crystal  case  functional  fraction of the mode's kinetic energy localized on the defect's H atom  polar angle θ of the displacement relative to c (defect H) [deg]
AlN (aluminium nitride)  Hf_{Al}–Hᵢ pair, charge 0, Cs symmetry, local vibrational mode: the 3rd highest of 3  DFT-r2SCAN  0.94  14